DFT results

ZrTi3Te8 in R-3m, sheet, 1 layer | r2SCAN+D3(BJ) | ΔEf -0.76 eV per atom